Simulation summary

Q: What does PBEsol give for Sn7Ni2Ca3 (space group Cmmm)?
A: The bulk modulus B is 62 GPa.

Q: What does r2SCAN give for Mg3SeS2 (space group Cc)?
A: The bulk modulus B is 56 GPa.

Q: What does r2SCAN+rVV10 give for SnNb2B (space group P63/mmc)?
A: The bulk modulus B is 165 GPa.

Q: What does r2SCAN give for Cu2Ni5Ta (space group I4/mmm)?
A: The bulk modulus B is 213 GPa.

Q: What does r2SCAN+rVV10 give for SnPd3Sr3 (space group Cmcm)?
A: The bulk modulus B is 54 GPa.

Task: estimate the r2SCAN+rVV10 result for MgCa2BaSi2O8 (space group P-3).
Answer: bulk modulus B 119 GPa

Q: What does r2SCAN give for Sc6CoSb2 (space group P-62m)?
A: The bulk modulus B is 78 GPa.

Task: estimate the r2SCAN result for Hg2MgSe3 (space group Imm2).
Answer: bulk modulus B 50 GPa

Q: What does r2SCAN give for BaHfB2O6 (space group R-3)?
A: The bulk modulus B is 100 GPa.

Q: What does r2SCAN give for CaFe2As2 (space group I4/mmm)?
A: The bulk modulus B is 62 GPa.

Task: estimate the r2SCAN result for thiospinel magnesium thiochromite.
Answer: bulk modulus B 88 GPa

Q: What does r2SCAN give for Tb3GaO6 (space group Cmc21)?
A: The bulk modulus B is 154 GPa.